Q: What does HSE06 give for Mg₃V₂O₈ (Cmce)?
A: The formation energy from the elements is -2.68 eV per atom.